According to HSE06, a Pd-for-Pt substitution (Pd_Pt) in intermetallic Pt2In3 (P-3m1) (1 of 18 replaced) has a DOS near EF (about ±0.4 eV) of 0.194 states/eV per atom. According to MACE-MPA-0 (machine-learned potential), CoIr2Ni3GeSi5 (Pmm2) has a formation energy from the elements of -0.39 eV/atom. According to BLYP+U, a Re-for-Ta substitution (Re_Ta) in fergusonite gadolinium orthotantalate (C2/c) (x_Re = 25%) has a net spin magnetization integrated over the cell of 30 μB and a largest single-site spin moment (m_max) of 6.854 μB. At the r2SCAN level, Cl substituting for B in alpha-MoB2 (P6/mmm) (1 in 16) shows an average nearest-neighbor distance at the 3-coordinate dopant site of 2.392 Å and a relative change in volume per atom of 10.22 %.